Calculated properties

Compound  System  Functional  Remark  Result
polar orthorhombic (Pca21) ZrO$_{2}$ with Sr on 3.12% of the cation sites and compensating vacancies on 1.56% of the O sites  (001) film at -2% biaxial strain, one quasi-random Zr31SrO63 cell, uniform polarization reversal through the tetragonal structure  DFT (r2SCAN)  not checked against measurements  transition-state energy for polarization switching, relative to the initial polar state 40.3 meV per formula unit; ΔE(reversed − initial), same dopant site occupancy 30.7 meV per formula unit; P$_{s}$ along c (ΔP/2) 51.7 μC/cm²
amorphous mixed oxide of indium, gallium and zinc in the atomic proportions 1:1:2  Zn atom (neighbours O at 1.89, 1.92 and 1.97 Å; nearest metal Zn at 2.69 Å; 2.05 Å from the defect) at an O vacancy holding one H (charge 0; as H on metal; the missing O was bonded to 2 In and 2 Zn; nearest metals In at 1.9 Å, Zn at 2.0 Å, Zn at 2.2 Å, In at 2.7 Å and Zn at 3.5 Å)  LAK on r²SCAN geometries  not checked against measurements; a learned potential made the glass; the isotropic part lacks core polarization; this form is never the stable one in HSE06  zinc-67 isotropic hyperfine constant -17.7 MHz; principal ⁶⁷Zn HFCC (smallest in magnitude) -10.9 MHz; zinc-67 principal hyperfine parameter A of intermediate magnitude -19.5 MHz; principal ⁶⁷Zn HFCC (largest in magnitude) -22.7 MHz
Ag ad-cluster of 6 atoms on Pt(111)  unreacted with the surface  r²SCAN+rVV10  this method missed its lab check; the program warned about an electronic state  energy of the heaped or upright form less the flat-lying form 0.67 eV
clean Mo(110) surface  surface Mo atom (bonded to 10 Mo, and to S of the adsorbate; level with the adsorbate-free surface's top heavy atom; one of 2 alike) beside reacted MeSH (split into CH3S (on Mo) and H (on Mo)), coverage 0.89 per nm²  r²SCAN on r²SCAN+rVV10 geometries  other products may be lower  Bader atomic charge q(Mo) in the electronic ground state 0.12 e; Bader charge on Mo in the core-hole state, including the charge of the hole -0.32 e
reaction Si3H8* → SiH3SiH2* + SiH3* on Si-terminated C54-TiSi2(111) precovered with 10.3 Cl per nm²  1.36 nm² cell  optB88-vdW//rev-vdW-DF2  the same calculation in rev-vdW-DF2 missed its lab check on clean surfaces' barriers; the surface itself rearranges; the layer rearranges into a lower form than its reference; an adsorbed state may be short-lived; it may split as it lands; the layer has a lower arrangement that the search missed; the saddle has no imaginary mode on a rigid slab; counts from the reactant's rearranged layer; the top may be too high, as its layer is in a higher form than the reactant's; may include a further rebuilding of the surface  E$_{a}$ from the adsorbed reactant 2.36 eV
the reaction Ta(HI)NI* → TaNI* + HI* on N-terminated ε-TaN(10-11)  -  harmonic transition-state theory on RPBE//rev-vdW-DF2  -  decadic logarithm of the forward rate coefficient in s⁻¹ at 200 °C 5.1; decadic logarithm of the forward rate coefficient in s⁻¹ at 300 °C 6.3; decadic logarithm of the forward rate coefficient in s⁻¹ at 400 °C 7.1; log₁₀(k_−1/s⁻¹), reverse step, per site with θ = 1 for each reacting adsorbate, T = 300 °C 4.5
the Σ65 (810)[001] symmetric tilt grain boundary in fcc Ir  -  RPBE  not checked against measurements  work of separation, W$_{sep}$ 3.75 J/m²
hydroxylated monoclinic ZrO$_{2}$($\bar{1}$11) facet bearing 4.5 bridging OH groups per square nanometer  reaction O-H* + MoCl5 → O-MoCl4* + HCl at a full inhibitor layer of acetylacetone (enol) (bound by Hacac + OH* → C5H7O2* + H2O; 3.0 per nm²), 1.33 nm² cell, gas at 10 Pa  transition-state theory on HSE06-D3(BJ)//r²SCAN+rVV10  not checked against measurements; an unconfirmed saddle; the adsorbed precursor is ionized, so this holds only at about one per cell; with estimated vibrations  log10(r$_{net}$ / s⁻¹) per site at 250 °C, competing reactions neglected -11.2; log10(r$_{net}$ / s⁻¹) per site at 400 °C, competing reactions neglected -8.8; log10(r$_{net}$ / s⁻¹) per site at 550 °C, competing reactions neglected -7.2
polar orthorhombic (Pca21) HfO2 with Sc on 12.5% of the cation sites and Ta on 12.5% of the cation sites  stress-free, one quasi-random Hf24Sc4Ta4O64 cell  hybrid DFT (HSE06)  not checked against measurements  isotropic aggregate bulk modulus, (K$_{V}$ + K$_{R}$)/2 204 GPa; Hill-averaged shear modulus 114 GPa
gas-phase reaction SiH3(SMe) → SiH2 + MeSH  -  PBE0-D3(BJ)  not checked against measurements; the saddle lies below the separated products  H$_{TS}$ − H$_{reactants}$ at 298 K, single step 235.9 kJ/mol; ΔS^‡ for one step at 298 K, 1 bar 4 J/(mol K)
clean (100) facet of TiN  ordered monolayer of the alkyne C10H18 (R-C≡CH → RCC* + ½ H2, R = octyl)  rev-vdW-DF2  not checked against measurements; a small difference, which magnifies errors  energy change per molecule added on taking the packing density from 3.20 to 3.74 per nm² (negative if energy is released) -1.1 eV; energy change per molecule added on taking the packing density from 3.74 to 4.48 per nm² (negative if energy is released) -1.0 eV
single interstitial Na atom in a-CaMgSi$_{2}$O$_{6}$  charge +1, mean over cells  DD-PBE0 on r²SCAN geometries  not checked against measurements; a learned potential made the glass  migration energy barrier to a distance of 10 Å, referenced to the lowest site 1.84 eV